freestanding (111)-oriented ZrO2 thin film 5 cation layers thick, cut from the ferroelectric orthorhombic Pca2_1 phase, polar c axis, 1 × (3 O → 2 N) per 46 Å² cell on each surface | r2SCAN+rVV10 (remark: not checked against measurements; it may have no barrier to the lower form; only metastable) | mean bond length of O bound to 3 cations (at the polarization's positive face): 2.21 Å | mean Bader charge of O bound to 3 cations (at the polarization's positive face): -1.36 e | mean bond length of O bound to 4 cations (at the polarization's positive face): 2.18 Å | mean Bader charge of O bound to 4 cations (at the polarization's positive face): -1.35 e
a free-standing (001) film of 6 cation layers cut from monoclinic (P21/c) Hf0.5Zr0.5O2, Hf and Zr in alternate planes, with 2 × (O added as a peroxide) on each face per 27 Å² cell | r2SCAN+rVV10 (remark: not checked against measurements) | mean bond length of O bound to 3 cations (at the face with the lower vacuum level): 2.06 Å | mean Bader charge of O bound to 3 cations (at the face with the lower vacuum level): -1.28 e | mean bond length of O bound to 4 cations (at the face with the lower vacuum level): 2.24 Å | mean Bader charge of O bound to 4 cations (at the face with the lower vacuum level): -1.36 e | mean bond length of peroxide O bound to 1 cation (at the face with the lower vacuum level): 2.01 Å | mean Bader charge of peroxide O bound to 1 cation (at the face with the lower vacuum level): -0.52 e